Calculated properties

## ferroelectric orthorhombic (Pca2_1) Hf0.5Zr0.5O2(111) sandwiched between short-circuited Rh(111) electrodes, 6 cation planes thick, ordered alloy, fcc Rh strained to fit the film, abrupt single-domain model, polarization counted from cubic fluorite, with 1 O removed for each outermost cation at its top interface, polarized toward the top interface
PBEsol with a finer k-mesh on r2SCAN+rVV10 geometries results
remark: not checked against measurements; includes any change in the interface's reconstruction
energy of the oxygen-poor interface relative to the stoichiometric one (uncorrected, chemical potential set by O2 at 0 K): 3.62 eV per O removed

## a shorted capacitor of polar (Pca21) ZrO2 (001) between W(110) electrodes, 8 cation planes thick, bcc W strained to fit the film, abrupt single-domain model, polarization counted from cubic fluorite, with 1 O removed for each outermost cation at its top interface, polarized away from the top interface
r2SCAN+rVV10 results
remark: not checked against measurements; includes any change in the interface's reconstruction
energy of the oxygen-poor interface relative to the stoichiometric one (uncorrected, chemical potential set by O2 at 0 K): 4.47 eV per O removed

## zero-bias MIM junction of FE HfO2(001) (Pca2_1) with Mo(110) on both sides, 8 cation planes thick, bcc Mo strained to fit the film, abrupt single-domain model, polarization counted from cubic fluorite, with 1 O removed for each outermost cation at its top interface, polarized toward the top interface
PBEsol on r2SCAN+rVV10 geometries results
remark: not checked against measurements; an energy is sensitive to the k-mesh; includes any change in the interface's reconstruction
energy of the oxygen-poor interface relative to the stoichiometric one (uncorrected, chemical potential set by O2 at 0 K): 4.58 eV per O removed